Formula	Case	Theory	Remark	Result
hydroxylated α-Al2O3(0001), with 15.3 bridging OH per nm²	reaction O-H* + O-Al(acac)2* → (O)2Al(acac)* + Hacac (later ligand exchange; following O-H* + Al(acac)3 → O-Al(acac)2* + Hacac; the grafted Al is bonded to one O and two OH of the surface), 1.37 nm² surface cell	HSE06-D3(BJ)//r2SCAN+rVV10	-	post-reaction slab LUMO (vs. vacuum, any volatile product removed) -1.68 eV
antipolar orthorhombic (Pbca) HfO2 with La on 6.25% of the cation sites, compensating vacancies on 1.56% of the O sites and uncompensated vacancies on 1.56% of the O sites	stress-free, one quasi-random Hf30La2O62 cell	r2SCAN+rVV10	not checked against measurements	energy difference from the polar Pca2_1 phase, E − E(Pca2_1) -12.8 meV per formula unit
Zr-doped MgZnO2 (Pmc2₁), 12.5% Zr_Zn, 2.6×10²¹ cm⁻³	ordered alloy, neutral dopants in a periodic supercell, undoped r2SCAN lattice parameters, without SOC	HSE06 on r2SCAN geometries	not checked against measurements; the host is distorted throughout the cell	calculated doped-supercell band gap (filled to empty bands, sampled k-points) 2.568 eV
amorphous InGaZnO_x (In/Ga/Zn molar ratio 4/1/1)	O atom (bonded to 2 In, 1 Ga and 1 Zn; 3.99 Å from the defect) at interstitial H (charge -1; as a hydroxyl; nearest metals In at 2.6 Å, In at 2.7 Å, In at 2.8 Å, Zn at 3.2 Å and In at 3.2 Å)	r²SCAN	such values missed their lab check; a learned potential made the glass; it may ionize in a larger cell; metals trap two of the electrons, and in HSE06 such forms are almost never as stable as charge +1	¹⁷O quadrupole coupling C_Q (eQV_zz/h) -3.35 MHz; asymmetry η_Q of the quadrupole coupling tensor 0.45
vacant arsenic site near the boundary between the Al2O3 overlayer and indium-terminated InAs(001)	2.0 Å into InAs from interface 1 (cation-terminated top (001) face of InAs, in contact with Al2O3)	HISS	one site in one model; a nearby site is lower; a lower state of another sort isn't counted; includes a wider rearrangement of the stack; the defect moves or rebonds away from this site; the same calculation in HSE06 missed its lab check	+3/+1 CTL relative to the InAs VBM 0.33 eV
gallium phosphide GaP	I on the P site	DD-RSH-CAM	a charge may not be stable	zero-phonon line energy E_ZPL for capture of a hole by the defect with charge +1 1.77 eV; lattice reorganization energy λ (h⁺ capture, initial q = +1) 0.37 eV; avg. phonon energy (h⁺ capture at q = +1) 21 meV; lower bound on the Huang–Rhys factor S for hole capture in charge state +1 17.9; classical barrier height E_b for nonradiative h⁺ capture at q = +1 1.34 eV; PL band maximum ħω_max for radiative capture of a VBM hole in charge state +1 1.40 eV
V_O with added H near the a-HfO2/a-SiO2 interface	5.5 Å deep in a-HfO2, measured from interface 1	r²SCAN	one site in one model; not checked against measurements	binding energy of H relative to a free H atom (positive if bound), charge state +1 before and after binding 3.74 eV; detachment energy of hydrogen as a free atom when the Fermi level lies at the conduction band edge of amorphous HfO2 2.91 eV
the aqueous cleavage of the Si-O bond of Si(OSiH3)2(CH3)-OSiH3 (a cluster model of a low-k organosilicate) by H3PO4 with H3O⁺	3 further explicit waters, etchant at 1 mol/L, its parts already together, direct path with no adduct	ωB97M-V/SMD//B3LYP-D4	this method missed its lab check; the change with temperature is unreliable	activation free energy at 80 °C (largest rise from the reactants or any earlier minimum) 90.7 kJ/mol; log10 of the reaction rate per bond in 1/s from the Eyring equation at 80 °C with the preassociated etchant complex at 1 M -0.5; activation free energy at 160 °C (largest rise from the reactants or any earlier minimum) 107.4 kJ/mol; log10 of the reaction rate per bond in 1/s from the Eyring equation at 160 °C with the preassociated etchant complex at 1 M 0.0